{"formula": "monoclinic SrNiP₂O₇", "sg": "No. 14", "xc": "r²SCAN+U", "isochoric specific heat at 298 K [J/(g K)]": 0.567}
{"formula": "YAcO2Se", "sg": "P4mm", "xc": "DFT (r2SCAN)", "isochoric specific heat at 298 K [J/(g K)]": 0.256}
{"formula": "monoclinic LaZrF₇", "sg": "No. 4", "xc": "DFT (r2SCAN)", "isochoric specific heat at 298 K [J/(g K)]": 0.536}
{"formula": "rhombohedral Cu₃TaTe₃Se", "sg": "No. 160", "xc": "r²SCAN+rVV10", "isochoric specific heat at 298 K [J/(g K)]": 0.229}
{"formula": "AlCrW2O8", "sg": "P2/c", "xc": "r²SCAN+U", "isochoric specific heat at 298 K [J/(g K)]": 0.369}
{"formula": "rhombohedral Bi₂GeTe₄", "sg": "No. 166", "xc": "r²SCAN+rVV10", "isochoric specific heat at 298 K [J/(g K)]": 0.172}
{"formula": "NdNbO4", "sg": "C2/c", "xc": "DFT (r2SCAN)", "isochoric specific heat at 298 K [J/(g K)]": 0.382}
{"formula": "Cs2TiOF4", "sg": "Cmcm", "xc": "DFT (r2SCAN)", "isochoric specific heat at 298 K [J/(g K)]": 0.424}
{"formula": "orthorhombic ordered Mg₀.₅Zn₀.₅S", "sg": "No. 33", "xc": "DFT (r2SCAN)", "isochoric specific heat at 298 K [J/(g K)]": 0.577}
{"formula": "hexagonal Mg₇Si₂O₈(OH)₆", "sg": "No. 173", "xc": "DFT (r2SCAN)", "isochoric specific heat at 298 K [J/(g K)]": 0.960}
{"formula": "hexagonal lanthanum indate (LaInO₃)", "sg": "No. 185", "xc": "DFT (r2SCAN)", "isochoric specific heat at 298 K [J/(g K)]": 0.344}
{"formula": "Li2CoW2O8", "sg": "P-1", "xc": "r²SCAN+U", "isochoric specific heat at 298 K [J/(g K)]": 0.419}